First-principles data

crystal; case; method; remark; E_seg,min (from a substitutional site in bulk TiSi2, negative if bound) [eV]
Ni substituting for Ti at the (011) twin boundary in C54 TiSi2; one solute atom per 1.13 nm², with a the shortest axis and c the longest; DFT-PBEsol; not checked against measurements; -0.03